Calculated properties

1. CH₃CHI on Ru(0001) precovered with C5HF6O2 (hfac) at 1.3 per nm², 1.59 nm² cell, hfac: hexafluoroacetylacetonate: RPBE//rev-vdW-DF2 (remark: the same calculation in rev-vdW-DF2 missed its lab check on clean surfaces) energy of formation from CH₄(g), HI(g) and H₂(g) 1.58 eV
2. lone Hf adatom at a square-microfaceted A step on Re(0001): transition-state theory on RPBE with r2SCAN+rVV10's prefactor (remark: the same calculation in r2SCAN+rVV10 missed its lab check on barriers; only a scale, as the barrier is under 3 kT) k_terrace per path for hopping (T = 250 °C) 8.8e+10 s⁻¹, k_terrace per path for hopping (T = 400 °C) 1.6e+11 s⁻¹
3. ZnO (P63mc) with Ge on 2.08% of the Zn sites (8.8×10²⁰ cm⁻³), periodic array of neutral dopants, at the undoped r2SCAN lattice, site symmetry 3m, no spin-orbit coupling: HSE06 on r2SCAN geometries (remark: this method missed its lab check) optical (conductivity) effective mass of electrons 0.479 m_e, plasma energy Ep without background dielectric screening 2.25 eV
4. amorphous In-Zn oxide (In:Zn = 2:1), H atom (neighbours In at 1.81 Å (which has 5 O), In at 1.82 Å (5 O); nearest O at 2.50 and 2.59 Å) at interstitial H (charge -1; as H on metal; nearest metals In at 1.8 Å, In at 1.8 Å, In at 3.2 Å, In at 3.5 Å and In at 3.6 Å): HSE06 on r2SCAN geometries (remark: such values missed their lab check, which had only other elements; a learned potential made the glass; usually not the lowest form at this charge; includes a lasting rearrangement of the glass) NQCC C_Q for ²H 0.082 MHz, asymmetry parameter of the nuclear quadrupole interaction 0.18
5. thermal-mode ALD Rh on Rh(100) (precursor: Rh(CH₂CHCH₂)(CO)₂, co-reactant: O₃), doses: 10 Pa for 2 s then 100 Pa for 10 s, with 5 s purges: a mean-field microkinetic model on optB88-vdW//rev-vdW-DF2 (worse than guessing on published processes) (remark: this model missed its lab check; the model has no sink for the precursor's carbon, so any that stays limits growth; saturation is unsure, as dense layers rebuild the surface; self-limited growth) net Rh gain per ALD cycle at a substrate temperature of 100 °C 4.7 atoms/nm², net Rh gain per ALD cycle at a substrate temperature of 200 °C 5.0 atoms/nm², net Rh gain per ALD cycle at a substrate temperature of 300 °C 5.2 atoms/nm², net Rh gain per ALD cycle at a substrate temperature of 400 °C 4.9 atoms/nm²
6. N/Cl anion-codoped Pca21 ZrO₂, N on 3.12% and Cl on 3.12% of the anion sublattice, stress-free, Zr32O60N2Cl2 cell: r2SCAN+rVV10 V/N_cation 34.56 Å3, mean polar shift of the anions from ideal fluorite positions 0.302 Å
7. amorphous 1:3:6 indium-gallium-zinc oxide, Zn atom (bonded to 4 O; 3.20 Å from the defect) at an O vacancy with one H 2.3 Å away (charge -1; as H on metal; the missing O was bonded to 1 Ga and 3 Zn; the metals nearest to the vacant site are Ga at 1.5 Å, Zn at 1.7 Å, Zn at 1.7 Å, Zn at 2.6 Å and In at 3.4 Å): LAK on r2SCAN geometries (remark: such values missed their lab check; a learned potential made the glass; metals trap two of the electrons, and in HSE06 such forms are almost never as stable as charge +1) electric quadrupole interaction constant C_Q(⁶⁷Zn) -17.4 MHz
8. β-N₄Si₃ [P6₃/m, No. 176], silicon-site technetium, charge +1, spin 1, about Cs symmetry, nucleus: N with 2 Si at 1.73 to 1.75 Å and 1 Tc at 1.88 Å, 1.88 Å from the atom with the most spin, mean of 2 alike: HSE06 hybrid DFT smallest-magnitude principal value of the ¹⁴N hyperfine tensor -2.52 MHz, nitrogen-14 hyperfine interaction tensor eigenvalue with the middle absolute value -4.40 MHz, principal ¹⁴N hyperfine coupling constant of largest magnitude 5.91 MHz, core spin-polarisation contribution to the ¹⁴N Fermi contact term -3.06 MHz
9. SiH₂I₂* → SiH₂I* + I* step on Si-terminated NbSi₂(10-12) at a CH₃ precoverage of 7.8 nm⁻², 1.53 nm² cell: harmonic transition-state theory on r2SCAN+rVV10//rev-vdW-DF2 (remark: the same calculation in rev-vdW-DF2 missed its lab check on clean surfaces' barriers; the surface itself rearranges; an adsorbed state may be short-lived; it may split as it lands; the saddle has no imaginary mode on a rigid slab; the layer rearranges into a higher form than its reference, and a lower one may exist; may include a further rebuilding of the surface; an earlier saddle may be higher) log10 of the forward rate coefficient in s⁻¹ at 200 °C 2.2, log10 of the forward rate coefficient in s⁻¹ at 300 °C 3.8, log10 of the forward rate coefficient in s⁻¹ at 400 °C 5.0
10. hexagonal GaN, gallium-site cadmium complexed with a fluorine interstitial, charge -1, spin 1/2, about C1 symmetry, nucleus: N with 4 Ga at 1.94 to 1.96 Å, 2.78 Å from the atom with the most spin: HSE06 hybrid DFT Np↑ − Np↓ in the atom's PAW sphere 0.061 electrons
11. hydroxylated monoclinic HfO2(001), with 7.6 bridging OH per nm², Cl atom (in AlCl2; bonded to Al, and to Hf of the surface; accepting an H bond from O) of the adsorbed product of the step O-H* + AlCl3 → O-AlCl2* + HCl, coverage 0.95 per nm²: r2SCAN ΔSCF on r2SCAN+rVV10 geometries (remark: its lab check passed, but had no case like this; the product may have lower forms) Cl 2p3/2 core-level binding energy (CLBE, from the surface's pre-adsorption vacuum level, aligned to one measured peak) 203.78 eV
12. amorphous In-Ga oxide (In:Ga = 1:2), In atom (bonded to 6 O; 2.88 Å from the defect) at interstitial H (charge +1; as a hydroxyl; nearest metals Ga at 2.3 Å, In at 2.4 Å, In at 2.6 Å, Ga at 2.7 Å and In at 2.9 Å): LAK on r2SCAN geometries (remark: such values missed their lab check, which had only other elements; a learned potential made the glass) nuclear quadrupole interaction constant C_Q(¹¹⁵In) -101 MHz
13. amorphous 2:1:3 indium-gallium-zinc oxide, Zn atom (bonded to 4 O at 1.97 to 2.05 Å), defect-free, quenched sample 5: r2SCAN meta-GGA (remark: such values missed their lab check; a learned potential made the glass) electric quadrupole interaction constant C_Q(⁶⁷Zn) -10.6 MHz, asymmetry parameter of the nuclear quadrupole interaction 0.32
14. a-Al₂O₃ on a-InGa₃Zn₂O₈, O atom (bonded to 1 Ga at 1.74 Å and 1 Zn at 1.81 Å with an angle of 123°; 4.0 Å from the defect's centre; 0.8 Å into the amorphous InGa3Zn2O8 from the interface) at N on O's site with added H (charge +6; 1.6 Å into the amorphous InGa3Zn2O8 from the interface) in a stack: HSE06 ΔSCF (remark: atoms' shifts narrowly missed their lab check; one small model of the interface; includes a wider rearrangement of the stack; an unsure alignment) O 1s core-level shift (CLS) referenced to the same atom in the defect-free cell 0.16 eV
15. SiH₃CH₃* scission to SiH₂CH₃* + H* on Si-terminated PtSi (011) (axis convention b < a < c) precovered by 17.7 Pt nm⁻², 1.58 nm² cell: harmonic transition-state theory on RPBE//rev-vdW-DF2 (remark: an adsorbed state may be short-lived; it may split as it lands; no saddle was found on the path; the reactant is unbound in this method, so this means little) log10 of the forward rate coefficient in s⁻¹ at 200 °C 13.0, log10 of the forward rate coefficient in s⁻¹ at 300 °C 13.1, log10 of the forward rate coefficient in s⁻¹ at 400 °C 13.1
16. single Ta adatom on 1.5% biaxially tensile-strained Ir(111): transition-state theory on PBEsol with r2SCAN+rVV10's prefactor (remark: not checked against measurements) per-path rate constant for hopping in the lowest-barrier direction at 25 °C 210 s⁻¹, per-path rate constant for hopping in the lowest-barrier direction at 100 °C 22000 s⁻¹, per-path rate constant for hopping in the lowest-barrier direction at 250 °C 4.5e+06 s⁻¹, per-path rate constant for hopping in the lowest-barrier direction at 400 °C 8.6e+07 s⁻¹
17. bare CoSi₂(111) slab whose topmost trilayer is Si–Co–Si, surface Si atom (bonded to 3 Co and 2 Si, and to Cl and W of the adsorbate; 0.1 Å below the adsorbate-free surface's top heavy atom) beside intact adsorbed WOCl4, coverage 0.91 per nm²: r2SCAN+rVV10 (remark: partly dissociated, with a bond stretched by over 18%; at best metastable, as a reacted form is lower) shortest Si–Co bond length 2.20 Å, maximum Si–Co bond length 2.35 Å, minimum bond distance r_min(Si–Si) 2.50 Å, largest bonded Si–Si distance 2.58 Å, r(Si_surf–Cl_ads) 2.41 Å, r(Si_surf–W_ads) 2.52 Å
18. diamond-cubic Ge [Fd-3m], C on Ge's site next to P on Ge's site, net spin 1 μB at charge 0 and 0 μB at charge -1: HISS + one-dimensional multiphonon theory with HSE06 coupling (remark: the pair isn't bound at some charges; from an extrapolated curve; other routes probably dominate; such values missed their lab check badly, and real capture can be far faster) hole-capture cross section of the -1 charge state at room temperature, direct multiphonon process 3.6e-23 cm²
19. zinc-blende ZnS [F-43m], interstitial Li: DD-RSH-CAM + a hydrogenic model with r2SCAN's band mass (remark: a lower state may be missing; this method missed its lab check) (0/+) CTL above the VBM 4.06 eV, donor ionization energy (0/+) 0.04 eV
20. bare Al(111), Sn atom (in C6H18N3Sn; bonded to 3 N, and to 2 Al of the surface) of reacted Sn(NMe2)4 (split into C6H18N3Sn (on Al) and C2H6N (on Al)), coverage 0.91 per nm²: r2SCAN on r2SCAN+rVV10 geometries (remark: other products may be lower) Bader atomic charge q(Sn) in the electronic ground state 0.43 e, atoms-in-molecules (AIM) charge on Sn with the core vacancy present and its charge counted 0.36 e, adsorbate Bader electron gain in the core-hole state (overstates charge transfer) 0.99
21. amorphous 1:1:2 indium-gallium-zinc oxide, Zn atom (with a share of the trapped electrons; neighbours O at 1.98, 2.00 and 2.22 Å; nearest metal In at 2.67 Å; 1.42 Å from the defect) at an O vacancy with one H 3.7 Å away (charge -1; as H on metal; the missing O was bonded to 2 Ga and 1 Zn; the metals nearest to the vacant site are Zn at 1.4 Å, In at 1.9 Å, Zn at 2.3 Å, Ga at 3.0 Å and Zn at 3.3 Å): r2SCAN meta-GGA (remark: a learned potential made the glass; metals trap two of the electrons, and in HSE06 such forms are almost never as stable as charge +1) change in atomic-sphere s occupancy Δns (same atom, with the defect minus without) 0.06
22. protolytic elimination of HBr from TaBr₂F₃ + HF to form TaBrF₄ in the gas phase: ωB97M-V//ωB97X-D3(BJ) (remark: this method missed its lab check on transition metals' reaction enthalpies) 298 K reaction enthalpy -37.7 kJ/mol, Gibbs free energy of reaction at 100 °C and 1 bar -39.9 kJ/mol, Gibbs free energy of reaction at 200 °C and 1 bar -40.6 kJ/mol, Gibbs free energy of reaction at 300 °C and 1 bar -41.3 kJ/mol, Gibbs free energy of reaction at 400 °C and 1 bar -42.0 kJ/mol
23. Br-Si(100)(2×1) with one Si-Br bond on each dimer atom, one impact of a neutral 5 eV Cl atom, incident along the normal, on a line that passes 0.93 Å from Br 2.1 Å above the top and 0.70 Å from Si at the top, slab at 0 K, at the moment of the greatest force on the projectile: PBEsol on r2SCAN geometries (remark: not checked against measurements; one trajectory, not a mean) potential energy relative to the slab at rest and the projectile at infinity 1.98 eV
24. Pb monomer on Pt(111): r2SCAN+rVV10 (remark: this method missed its lab check on metal adatoms; the program warned about an electronic state) adatom adsorption energy, E_ads = E(slab+atom) − E(slab) − E(atom) -5.069 eV
25. defect complex of an oxygen vacancy and an added hydrogen atom near the a-SiO₂/a-InGaZnO₄ heterointerface, 5.6 Å into the amorphous SiO2 from interface 1: r2SCAN meta-GGA (remark: one site in one model; a lower state of another sort isn't counted; not checked against measurements) hydrogen binding energy (positive when bound, relative to the free atom) for EF at the bottom of the conduction band of amorphous InGaZnO₄ 3.35 eV
26. gaseous Sc(iPr)Cl2, name: dichloro(isopropyl)scandium: binary-encounter-Bethe (BEB) theory on G0W0 levels//ωB97X-D3(BJ) (remark: not checked against measurements) Maxwellian electron-impact ionization rate coefficient at Te = 2 eV 5.1e-16 m³/s, Maxwellian electron-impact ionization rate coefficient at Te = 3 eV 4.3e-15 m³/s, Maxwellian electron-impact ionization rate coefficient at Te = 5 eV 2.8e-14 m³/s, Maxwellian electron-impact ionization rate coefficient at Te = 10 eV 1.4e-13 m³/s
27. the reaction SiH3N(CH3)2* → SiH2N(CH3)2* + H* on Ru/Si-terminated CsCl-type RuSi(110) precovered with 7.2 Cl per nm², 0.97 nm² cell: harmonic transition-state theory on rev-vdW-DF2 (remark: this method missed its lab check on clean surfaces' barriers; the surface itself rearranges; the layer rearranges into a higher form than its reference, and a lower one may exist; the barrier may be too high, as the path starts above the reactants' lowest state; may be too fast, as any rise to the separated fragments isn't counted) log10 of the forward rate coefficient in s⁻¹ at 200 °C 8.0, log10 of the forward rate coefficient in s⁻¹ at 300 °C 8.9, log10 of the forward rate coefficient in s⁻¹ at 400 °C 9.6
28. tetragonal ordered Mg₀.₅Zn₀.₅Se [P-4m2, No. 115], zinc-site palladium, an ordered alloy: HSE06 hybrid DFT nearest-neighbor Pd-Se distance (charge state +1) 2.47 Å, displacement of Pd from the lattice site in charge state +1 0.01 Å, nearest-neighbor Pd-Se distance (charge state 0) 2.49 Å, displacement of Pd from the lattice site in charge state 0 0.25 Å, nearest-neighbor Pd-Se distance (charge state -1) 2.47 Å, displacement of Pd from the lattice site in charge state -1 0.49 Å
29. I elimination from adsorbed SiFI to adsorbed SiF on Si-terminated ZrSi₂(021) (lattice axes c < a < b): r2SCAN+rVV10//rev-vdW-DF2 (remark: not checked against measurements) reaction energy for separately adsorbed reactants and products -1.00 eV
30. GaAs (F-43m) with Ca on 3.12% of the Ga sites (6.9×10²⁰ cm⁻³), periodic array of neutral dopants, at the undoped r2SCAN lattice, no spin-orbit coupling: LAK on r2SCAN geometries (remark: not checked against measurements) valence band maximum minus Fermi energy for the pristine crystal with an equal number of holes in the rigid-band picture 0.222 eV, rigid-band density of states at the Fermi level of the undoped host at the same hole concentration 4.9e+21 per eV per cm³
31. second transition state in the aqueous cleavage of the Si-H bond of Si(SiH3)2F-H (a cluster model of silicon) by water (helped by NH3), 3 further explicit waters, etchant at 1 mol/L, associative path; at this point: Si-H breaks and H transfer: B3LYP-D4/C-PCM Si-H bond distance (bond to the leaving group) 1.953 Å, absolute value of the imaginary frequency 921 cm-1
32. corundum (Al₂O₃), aluminum-site iron, neutral, 5 unpaired electrons: PBEsol (partly with r2SCAN force constants) + T-matrix (remark: not checked against measurements; leaves out scattering by the defect's spin or reorientation) lowest resonant phonon-scattering frequency, sharp or broad, from the scattering phase shifts 5.8 THz